Simulation summary

GaN(0001), with three Cl for every four top Ga atoms, etch step *GaCl2 + *N + HF(g) + HF(g) → *GaCl2-F + *N-H + HF(g) (HF splitting its H-F bond over GaCl2 and N, with a second HF as the proton's relay), 1.05 nm² cell by HSE06-D3(BJ)//r2SCAN+rVV10 (remark: not checked against measurements; other bonds change too; the polar slab has an unscreened field; the product isn't quite the equation's) -> net reaction energy including product desorption, relative to the separated reactants 0.76 eV, ΔE_rxn (separated reactants → adsorbed products, before desorption) 0.73 eV